First-principles data

Experimentally, V0.6Al0.4 (alloy, Im-3m) has a formation enthalpy of -0.17 eV/atom. According to r²SCAN, intermetallic V3Al2 (space group C2/c, no. 15) has a ΔH_f of -0.19 eV per atom. At the r²SCAN+U level, Ba2FeReO6 (barium iron rhenium oxide) (space group I4/mmm, no. 139) shows a ρλ figure of merit along the worst transport axis of 52.8 ×10⁻¹⁶ Ω m² and a spin polarisation of the current of -100 %. At the r²SCAN level, intermetallic MgAg6Al2 (space group C2/c, no. 15) shows a ΔH_f of -0.06 eV per atom. At the r²SCAN level, intermetallic SrNiIn3 (space group Pnma, no. 62) shows a Drude plasma energy ħΩ_p of 3.23 eV, an rms Fermi velocity ⟨v_F²⟩^(1/2) of 5.04 ×10⁵ m/s, a figure of merit ρ_0λ of 25.7 ×10⁻¹⁶ Ω m², a minimum plasma energy ħω_p of 2.37 eV, a max. plasma freq. of 4.29 eV and an electrical resistivity times electron mean free path (ρ·λ) for transport along the best axis of 15.2 ×10⁻¹⁶ Ω m².